{"formula": "MgCd2Zn3S6", "sg": "P31m", "case": "(10-10) surface, 5.9 Å film", "xc": "HSE06", "calculated minimum direct band gap [eV]": 3.589}
{"formula": "Nb3N2", "sg": "R-3c, rhombohedral", "xc": "MACE-MPA-0 (machine-learned potential)", "volume per atom [A^3/atom]": 12.6}
{"formula": "thallium(I) orthoborate (Tl3BO3)", "sg": "P6_3/m, hexagonal", "case": "v(O)^{0} defect, 28-atom cell, μi = μi(pure element)", "xc": "r2SCAN+rVV10", "remark": "doubtful: it includes the strain energy of another functional's geometry", "E_form [eV]": 5.07}
{"formula": "MnPt7Ge2", "sg": "I4/mmm, tetragonal", "case": "(100) surface, 3.9 Å thick layer", "xc": "HSE06", "remark": "doubtful: it includes the strain energy of another functional's geometry", "surface energy γ [J m-2]": 1.70}
{"formula": "Ag2MnSbSe4", "sg": "Pmn21", "case": "neutral Ag vacancy, 32-atom cell, from the pure elements", "xc": "r2SCAN+rVV10", "remark": "doubtful: it includes the strain energy of another functional's geometry", "E_form [eV]": 0.45}
{"formula": "Ga6NP3As2", "sg": "P1, triclinic", "case": "Se(P) defect (site 1 of 3), 1/6 substitution", "xc": "r²SCAN", "lattice parameter along the a axis [Å]": 3.848, "cell length b [Å]": 6.600, "lattice parameter c [Å]": 10.13, "average of the 4 shortest interatomic distances from the doping site [Å]": 2.549, "atomic volume change ΔΩ/Ω0 [%]": 2.148}
{"formula": "TiPtAuCu", "sg": "I-4m2", "case": "(100) surface, 11.7 Å film", "xc": "WC", "remark": "doubtful", "D(E) averaged from about 0.2 eV below to about 0.2 eV above EF [states/eV per atom]": 0.770}
{"formula": "CoRhPtAl4", "sg": "C2/m, monoclinic", "xc": "r2SCAN+rVV10", "volume per atom [A^3/atom]": 14.0}
{"formula": "epsilon-Fe5Al8", "case": "Be(Fe) defect (12-fold site), 1/10 substitution", "xc": "PBEsol+DMFT", "largest long-lived d-shell local moment in the paramagnetic state [μB]": 1.282, "largest instantaneous d-shell magnetic moment [μB]": 2.050}
{"formula": "Cu3Al5", "sg": "C2/m, monoclinic", "case": "(100) surface, 13.9 Å thick layer", "xc": "MS-PBEl", "electron work function [eV]": 4.40}
{"formula": "ordered BeGeP0.5SbAs0.5", "sg": "P1, triclinic", "xc": "MACE-MPA-0+D3(BJ) (machine-learned potential)", "volume per atom [A^3/atom]": 21.3}
{"formula": "TiV3In2", "sg": "Amm2, orthorhombic", "xc": "r²SCAN", "crystal density [g/cc]": 7.241, "⟨dNN⟩ [Å]": 2.665, "lattice parameter along the a axis [Å]": 4.578, "cell length b [Å]": 4.575, "lattice parameter c [Å]": 9.423, "mean bond length at the V site for 4-fold coordination [Å]": 2.565}
{"formula": "Hf3PdNiAuAl3", "sg": "P3, trigonal", "case": "Au(Al)^{0} defect, 27-atom cell, μi = μi(pure element)", "xc": "r²SCAN", "E_form [eV]": 0.44}
{"formula": "SrRuO3", "sg": "I4/mcm", "case": "Hf substituting for Ru, 1 in 8", "xc": "vdW-DF-cx", "D(E) averaged from about 0.4 eV below to about 0.4 eV above EF [states/eV per atom]": 0.525, "spin polarisation of the electronic states near the Fermi level [%]": -12.08, "net μ_spin per cell [μB]": 11.2, "largest single-site spin moment (m_max) [μB]": 1.223}
{"formula": "InGa4AsSb4", "sg": "Cm", "case": "neutral Ga vacancy (next to 1 As and 3 Sb), 30-atom cell, from the pure elements", "xc": "HSE06", "remark": "doubtful: it includes the strain energy of another functional's geometry", "E_form [eV]": 3.20}
{"formula": "β-cobalt(II) pyroarsenate", "xc": "GGA-PBEsol", "remark": "doubtful: it relaxed to a cell whose proportions differ from the given one's by over 8%", "ΔHf [eV/atom]": -0.99}
{"formula": "CsCaHCl2", "sg": "P4/mmm, tetragonal", "xc": "GGA-PBEsol", "elastic modulus C44 [GPa]": 15.51, "Hill-averaged Poisson ratio": 0.249, "polycrystalline longitudinal sound velocity [km/s]": 3.998, "polycrystalline shear wave velocity [km/s]": 2.310, "Debye temperature from elastic wave velocities [K]": 256.0}
{"formula": "CaNi4Sn6", "sg": "I-42m, tetragonal", "case": "(001) surface, 9.4 Å thick layer", "xc": "r2SCAN+rVV10", "electron work function [eV]": 4.59}
{"formula": "wolframite-type ScNbO4", "sg": "P2/c", "case": "Ce substituting for Sc, 1 in 4", "xc": "GGA-PBEsol", "net μ_spin per cell [μB]": 1, "largest single-site spin moment (m_max) [μB]": 0.688}
{"formula": "CrIr2Zn", "sg": "P4/mmm, tetragonal", "case": "H(i)^{0} defect, 32-atom cell, μi = μi(pure element)", "xc": "GGA-PBEsol", "E_form [eV]": 0.12}
{"formula": "GaAl5P3As3", "sg": "Pm, monoclinic", "case": "Ga(As)^{0} defect (site 3 of 3), 24-atom cell, μi = μi(pure element)", "xc": "HSE06", "remark": "doubtful: it includes the strain energy of another functional's geometry", "E_form [eV]": 3.60}
{"formula": "SrPdIn4", "sg": "P2_1/m, monoclinic", "case": "Ag(Pd) defect, 1/4 substitution", "xc": "SevenNet-l3i5 (machine-learned potential)", "substitution energy [eV]": 1.06}
{"formula": "Ti2Ni3Cu", "sg": "P-3m1, trigonal", "case": "(11-20) surface, 8.3 Å thick layer", "xc": "GGA-PBEsol", "surface energy γ [J m-2]": 2.04}
{"formula": "Ta3V3Pt2", "sg": "R32, rhombohedral", "xc": "PBEsol+DMFT", "calculated band-gap energy [eV]": 0.00}